Simulation summary

| crystal | symmetry | case | functional | mean surface energy γ [J/m²] | mean tensile surface stress averaged over in-plane directions [N/m] |
|---|---|---|---|---|---|
| LiNbO3-type zinc metastannate | R3c | (0001) surface plane, terminated by half a layer of Sn, with 3 O beneath and, on the other side, terminated by half a layer of Sn, with Zn beneath | r2SCAN meta-GGA | 1.99 | -0.6 |